Cs2KIrF6 in Fm-3m; BLYP (remark: without LO-TO splitting); top zone-centre optical mode: 507 1/cm
BZrN2Cl in I-4m2; PET-MAD-S 1.6 (machine-learned potential) (remark: without LO-TO splitting); top zone-centre optical mode: 1696 1/cm